First-principles data

the aqueous equilibrium [TiO(OH)4]²⁻ + C7H6O3 ⇌ [Ti(C7H4O3)(OH)4]²⁻ + H2O, ligand, in any protonation state: salicylate; ωB97M-V/SMD//B3LYP-D4 with 12 explicit outer waters plus a DLPNO-CCSD(T) correction found without them (remark: not checked against measurements, and ωB97M-V/SMD's mean absolute error on binding constants is 2.5 log units); log K at 25 °C 9.5
aqueous complexation reaction [Ge(OH)6]²⁻ + C2H4O3 = [Ge(C2H2O3)(OH)4]²⁻ + 2 H2O, ligand, in any protonation state: glycolate; PBE0-D3(BJ)/SMD//B3LYP-D4 with 12 explicit outer waters (remark: not checked against measurements, and ωB97M-V/SMD's mean absolute error on binding constants is 2.5 log units); log K at 25 °C 11.6
ligand exchange between [Sb(OH)6]⁻ and C2H5NO2 yielding [Sb(C2H4NO2)(OH)5]⁻ and H2O in aqueous solution, ligand, in any protonation state: glycinate; ωB97M-V/SMD//B3LYP-D4 with 12 explicit outer waters plus a DLPNO-CCSD(T) correction found without them (remark: not checked against measurements, and ωB97M-V/SMD's mean absolute error on binding constants is 2.5 log units); log K at 25 °C -2.7
formation of [Ge(C9H6NO)(OH)5]²⁻ from [Ge(OH)6]²⁻ and C9H7NO in aqueous solution with release of H2O, ligand, in any protonation state: 8-hydroxyquinolinate; ωB97M-V/SMD//B3LYP-D4 with 12 explicit outer waters (remark: not checked against measurements, and ωB97M-V/SMD's mean absolute error on binding constants is 2.5 log units); log K at 25 °C 2.9; ΔG°_rxn(25 °C) -16.7 kJ/mol